{"compound": "single gas-phase pair of neutral Kr and Lu atoms", "system": "lowest electronic state found, spin-unrestricted", "method": "scalar-relativistic r2SCAN", "expectation value of S² (0.8 Å apart)": 0.75, "expectation value of S² (0.9 Å apart)": 0.75, "expectation value of S² (1 Å apart)": 0.78, "expectation value of S² (1.1 Å apart)": 0.90, "expectation value of S² (1.2 Å apart)": 3.76, "expectation value of S² (1.3 Å apart)": 0.76}
{"compound": "an SnS-type monolayer of GeS", "system": "at +4% strain along the armchair axis with the other axis held, relaxed from a polar start", "method": "DFT-LDA", "remark": "not checked against measurements", "2D stress along the armchair axis (positive if tensile) [N/m]": 0.96, "2D stress along the zigzag axis (positive if tensile) [N/m]": 1.09}
{"compound": "4-atom Ta cluster on the clean buckled-dimer Si(100)-p(2×2) surface", "system": "lowest form found, unreacted with the surface", "method": "r2SCAN+rVV10", "remark": "this method missed its lab check; may include a change of the surface itself; an atom lies within the surface; rests on an intact structure that is metastable against reacting with the surface; the flat form isn't level", "energy to detach one atom as an isolated adatom [eV]": 1.35}
{"compound": "Si dangling bond (backed by three O) near the interface of SiO2 on Si(001) under 1.5% biaxial tension", "system": "3.6 Å into the amorphous SiO2 from interface 2", "method": "HSE", "remark": "one site in one model; one charge is only metastable; this method missed its lab check", "transition level above valence band of amorphous SiO2 (0/-1) [eV]": 5.79, "transition level below conduction band of amorphous SiO2 (0/-1) [eV]": 1.68}
{"compound": "monoclinic HfO2", "space_group": "P21/c", "system": "N on O's site next to interstitial H, on the O site with 3 Hf neighbours at a mean 2.08 Å, net spin 1 μB at charge +1 and 0 μB at charge 0", "method": "DD-r2SCAN", "remark": "one charge is never the lowest (negative U); such barriers missed their lab check, and real ones can be far lower", "classical capture barrier from the configuration-coordinate curves (electron capture at charge +1) [eV]": 2.15, "Marcus capture barrier (electron capture at charge +1) [eV]": 2.38}
{"compound": "the third transition state in the aqueous cleavage of the Si-O bond of SiF3-OSi(OH)3 (a cluster model of SiO2) by HF with acetic acid", "system": "3 further explicit waters, etchant at 1 mol/L, its parts already together, associative path; at this point: H transfer", "method": "ωB97M-V/SMD//B3LYP-D4", "Si-O Wiberg bond order (bond to the leaving group)": 0.43, "intrinsic atomic orbital charge on the central Si [e]": 1.99, "intrinsic atomic orbital charge on the leaving O [e]": -0.89}
{"compound": "bilayer of GaSe-type In2SSe (Se-In-In-S from the bottom) on InSe midway between AbbA BccB and AbbA CaaC stacking", "system": "sites lettered from the bottom, anions in capitals, strained to a common lattice", "method": "optB86b-vdW", "remark": "not checked against measurements", "electrostatic potential step (vacuum above minus below) [mV]": -232.4}
{"compound": "gaseous Cu(MeCp)", "method": "PBE0-D3(BJ)", "shortest Cu-C distance (centre to ligand) [Å]": 2.152, "longest Cu-C distance (centre to ligand) [Å]": 2.171, "intrinsic atomic orbital charge on the central Cu [e]": 0.89, "Bader charge on the central Cu [e]": 0.54}
{"compound": "CaF2", "space_group": "Fm-3m", "system": "Si on F's site", "method": "HSE", "remark": "the host's gap may be too narrow", "transition level above valence band (-2/-3) [eV]": 8.10, "transition level below conduction band (-2/-3) [eV]": 1.34}
{"compound": "CHCHO* dissociation into HCO* and CH* on Ir(211)", "method": "r2SCAN+rVV10//rev-vdW-DF2", "remark": "not checked against measurements", "reaction energy (each species adsorbed separately) [eV]": -0.53}
{"compound": "cleavage of the Zn–O bond of the Zn(OH)(H2O)2–OZn(OH)(H2O)2 cluster by HF in aqueous solution (model of In, Ga, Zn or Sn oxide, e.g. IGZO or ITO)", "system": "3 further explicit waters, etchant at 1 mol/L, an alternative to the lowest path found, a path on which the metal first binds the new group", "method": "PBE0-D3(BJ)/SMD//B3LYP-D4", "remark": "this method missed its lab check; the metal has fewer neighbors than in many solids, so may react far more easily than its film; the metal may hold too few waters; ωB97M-V's barriers on metals are below measured ones; forms with a further bridge, which can be much lower, were left out", "Gibbs energy barrier at 25 °C (largest rise from the reactants or any minimum reached first) [kJ/mol]": 46.1}
{"compound": "a-InGaZnO4", "system": "Zn atom (bonded to 5 O; to 4 O without the defect; 2.48 Å from the defect) at interstitial H (charge -1; as a hydroxyl; nearest metals Zn at 2.3 Å, Zn at 2.5 Å, Ga at 2.6 Å, Zn at 2.6 Å and Ga at 2.7 Å)", "method": "r²SCAN", "remark": "such values missed their lab check; a learned potential made the glass; metals trap two of the electrons, and in HSE06 such forms are almost never as stable as charge +1", "quadrupole coupling C_Q of ⁶⁷Zn [MHz]": 17.6, "field-gradient asymmetry η": 0.42}